DFT results

Ru₃Ni (Pmmm) was studied in GGA-PBEsol, where its formation energy equals 0.13 eV per atom.

Within MACE-MPA-0 (machine-learned potential), In₄AlP₄Sb (I4̄) is found to have a formation energy of -0.26 eV per atom.

Within r²SCAN, TiBiRu₂O₆ (R3) (remark: doubtful: it includes the strain energy of another functional's geometry) is found to have a formation energy of -1.58 eV per atom.

Within r²SCAN, RuNiGe2 (P21/m) (remark: doubtful: it includes the strain energy of another functional's geometry) is found to have a formation energy of -0.25 eV per atom.

IrCoGeSi (P2₁) was studied in r²SCAN (remark: doubtful: it includes the strain energy of another functional's geometry), where its formation energy equals -0.27 eV per atom.

Within r²SCAN, W₃Mo₂Si₁₀ (Fmmm) is found to have a formation energy of -0.37 eV per atom.

Within PET-OMAD-S (machine-learned potential), In₂Ga₂SbAsBi₂ (R3m) is found to have a formation energy of -0.01 eV per atom.

Li₄Mg₂Ag₈ZnCd (P2/m) was studied in LDA (remark: doubtful: it includes the strain energy of another functional's geometry), where its formation energy equals -0.19 eV per atom.

Within PET-OMat-S (machine-learned potential), CaLa₅ (C2/m) is found to have a formation energy of 0.03 eV per atom.

Within GGA-PBEsol, lithium hexafluorotitanate (Li₂TiF₆) (P4₂/mnm) (remark: doubtful: it includes the strain energy of another functional's geometry) is found to have a formation energy of -3.27 eV per atom.

Within r2SCAN+rVV10, a sheet of TaRhS4 (remark: doubtful: it includes the strain energy of another functional's geometry) is found to have a formation energy of -0.94 eV per atom.

Within GGA-PBEsol, a sheet of TiSn2S6 is found to have a formation energy of -0.69 eV per atom.

Within LDA, Sc₂InY₂N₅ (Immm) (remark: doubtful: it includes the strain energy of another functional's geometry) is found to have a formation energy of -1.71 eV per atom.

Within PBE+D3, BiSbSeTe₂ (C2/m) (remark: doubtful: it includes the strain energy of another functional's geometry) is found to have a formation energy of -0.25 eV per atom.

Within PBE+D3, LiBi₈InTe₁₄ (P2/m) (remark: doubtful: it includes the strain energy of another functional's geometry) is found to have a formation energy of -0.29 eV per atom.

altaite (lead telluride) was studied in PBE+SOC (remark: doubtful: it includes the strain energy of another functional's geometry), where its formation energy equals -0.36 eV per atom. Measurements on PbTe (Fm-3m) find a formation enthalpy of -69.45 kJ/mol (298 K).

Within GGA-PBEsol, GaAl4P2Sb3 (R3m) is found to have a formation energy of -0.22 eV per atom.

Within PBE+D4, InGa₂Al₃P₆ (Cm) is found to have a formation energy of -0.46 eV per atom.

Within GGA-PBEsol, 1T-palladium ditelluride is found to have a formation energy of -0.37 eV per atom. Experiment gives PdTe2 (P-3m1) a formation enthalpy of -75.75 kJ/mol (298.15 K, solution calorimetry).

Within PET-OMat-S+D3(BJ) (machine-learned potential), an isolated sheet of CuGaI₄ (C2/m) (1 layer) is found to have a formation energy of -0.45 eV per atom.

TaW₃CN₃ (P3m1) was studied in r²SCAN, where its formation energy equals -0.43 eV per atom.

MgCd₂ZnTe₃Se (P1) was studied in GGA-PBEsol, where its formation energy equals -0.55 eV per atom.

Sn₂SiGe₃N₈ (Pm) was studied in revPBE (remark: doubtful: it includes the strain energy of another functional's geometry), where its formation energy equals 0.18 eV per atom.

WMoTe₄ (P6̄m2) was studied in LDA, where its formation energy equals -0.22 eV per atom.